Calculated properties

When NbRh [P4/mmm] is calculated with r²SCAN+rVV10, the mass density is 10.49 g/cc, the E_hull (compound itself excluded from the hull) is 0 meV/atom, the cohesive energy (E_coh) is 6.75 eV atom⁻¹ and the density of states at the Fermi energy is 0.78 per eV per atom.